Calculated properties

Within DFT (PBEsol), the band of the rock of CH3 bonded to C (mixed with the C-C stretch of CH3 bonded to C; the 3rd highest in wavenumber of 3 such; one mode per cell) at the reacting site after the step O-H* + SiMe3(NEt2) → O-SiMe2(NEt2)* + CH4 on hydroxylated α-cristobalite SiO₂(101) (single silanols, 4.9 OH/nm²) (cell area 1.6 nm²) (remark: not checked against measurements; the product may have lower forms) is found to have an IR intensity per cell with the field normal to the surface of 1.8 km/mol.